rhombohedral Au1 Ba1 Pd2 (space group R-3m, #166), (11-20) surface plane, film thickness 11.6 Å / r²SCAN / near-Fermi-level density of states (DOS, window half-width ≈ 0.2 eV): 0.341 states/eV per atom
TaPtSe2Te2 (space group P-3m1), As substituting for Se, 1 in 8 / r²SCAN / near-Fermi-level density of states (DOS, window half-width ≈ 0.4 eV): 0.362 states/eV per atom
rhombohedral As1 Ga7 P6 (space group R3, #146), neutral missing Ga atom (site 1 of 3), supercell size: 28 atoms / r²SCAN (remark: doubtful: the moment doesn't fit the electron count, so bands are partly filled on this k-mesh) / total spin moment per cell: 2.778 μB / maximum local spin moment: 0.344 μB
YScSi (space group I4/mmm), (100) surface, 4.2 Å film / HSE (remark: doubtful: it includes the strain energy of another functional's geometry) / surface energy γ: 1.25 J/m²